At the TASK level, interstitial H near the interface of HfSiO4 on Si(001) (0.2 Å into the amorphous HfSiO4 from interface 2, the lower (001) face of Si against HfSiO4, bonded to 2 Si at charge +1, bonded to 1 Si at charge -1) (remark: one site in one model; the same calculation in HSE06 missed its lab check) shows a defect effective U parameter centered on charge state 0 of 0.22 eV.